## Cu3PSe4 (I-42m), substitutional Cr on the Cu site (Cr_{Cu}), Wyckoff position 4d (0, 0.5, 0.25), growth conditions most favorable for the defect
r2SCAN with HSE06 band edges results
formation energy with Fermi level in mid gap: 1.88 eV

## monoclinic HfO2 (P2_1/c), pair made of substitutional N on the O site and an O monovacancy (N_{O}–V_{O})
HSE06 hybrid DFT results
binding energy (positive if they attract) (N_O(+2) + v_O(+2) → N_O–v_O(+4)): -0.40 eV
binding energy (positive if they attract) (N_O(+1) + v_O(+2) → N_O–v_O(+3)): 0.19 eV
binding energy (positive if they attract) (N_O(-1) + v_O(+2) → N_O–v_O(+1)): 0.95 eV
binding energy (positive if they attract) (N_O(-1) + v_O(+1) → N_O–v_O(0)): 0.54 eV
binding energy (positive if they attract) (N_O(-1) + v_O(0) → N_O–v_O(-1)): 0.14 eV
binding energy (positive if they attract) (N_O(-1) + v_O(-1) → N_O–v_O(-2)): -0.13 eV

## BaSi2P2 (P4_2mc), substitutional O on the P site (O_{P})
HSE06 hybrid DFT results
transition level above valence band (+1/-1): 1.15 eV
transition level below conduction band (+1/-1): 0.19 eV

## GaP, He interstitial migration, neutral charge state
RPA+ on HSE06's orbitals results
migration barrier (in all three dimensions): 0.78 eV

## Sn2BeMgAs4 (I-4), Mg monovacancy (V_{Mg})
r2SCAN+rVV10 with HSE06 band edges results
zero phonon line (hole capture at charge -1): 0.84 eV
relaxation energy (hole capture at charge -1): 0.54 eV

## (010) GeNF surface (Cmc2_1), F termination above Ge, from the bulk band edges
r2SCAN+rVV10 results
ionization potential: 9.0 eV

## BN (F-43m), pair made of substitutional C on the B site and a B monovacancy (C_{B}–V_{B})
PBE0 results
binding energy (positive if they attract) (C_B(+1) + v_B(0) → C_B–v_B(+1)): 0.19 eV
binding energy (positive if they attract) (C_B(+1) + v_B(-1) → C_B–v_B(0)): 1.30 eV
binding energy (positive if they attract) (C_B(+1) + v_B(-2) → C_B–v_B(-1)): 1.87 eV

## Fe3Co4Ga (P4/mmm), (001) surface, ending in 2 Co over 2 Fe and, on the other side, ending in FeGa over 2 Co
r2SCAN meta-GGA results
mean surface energy: 2.54 J/m²
mean tensile surface stress averaged over directions: 2.7 N/m